Task: estimate the DFT (r2SCAN) result for a neutral vacant titanium site (VTi) in C54 TiSi2 in Fddd (36 atoms per supercell).
Answer: N(E) within ~0.4 eV of EF 0.381 states/eV per atom

Q: What does DFT (PBEsol) give for neutral antisite arsenic on the titanium sublattice (AsTi) in BaTi2As2O in P4/mmm (24 atoms per supercell)?
A: The N(E) within ~0.4 eV of EF is 0.543 states/eV per atom.

Task: estimate the DFT (PBEsol) result for Zn3PbSn2As3P3 in Pmm2.
Answer: N(E) within ~0.4 eV of EF 0.062 states/eV per atom

Task: estimate the DFT-LDA result for HfWV2O8 in Pmmm.
Answer: N(E) within ~0.4 eV of EF 0.517 states/eV per atom, spin polarisation in the vicinity of the Fermi level 67.78 % and highest spin moment of any atom 1.561 μB